Computed values

Ir (Fm-3m), (111) cleavage with H occupying interstitial sites on the fracture plane, hydrogen sheet concentration 7.82/nm², equivalent to 1 in every 2 primitive planar cells, neutral supercell, split at an interlayer distance of 2.22 Å / r2SCAN meta-GGA (remark: not checked against measurements) / change in work of separation per H solute atom vs. the undoped crystal, without surface relaxation -1.36 eV / critical cleavage stress σc for rigid separation 30.4 GPa / relative change in peak traction with respect to the pure crystal -28.3 %
Rh (Fm-3m), (111) cleavage with H occupying interstitial sites on the fracture plane, hydrogen sheet concentration 8.0/nm², equivalent to 1 in every 2 primitive planar cells, neutral supercell, split at an interlayer distance of 2.19 Å / r2SCAN+rVV10 on r2SCAN geometries (remark: not checked against measurements) / change in work of separation per H solute atom vs. the undoped crystal, without surface relaxation -0.70 eV / peak cohesive stress in unrelaxed cleavage, approximated by the stress at r2SCAN's peak-stress opening 31.4 GPa / peak traction change Δσ_max/σ_max,0 relative to the pure crystal (estimated at the r²SCAN peak opening) -15.2 %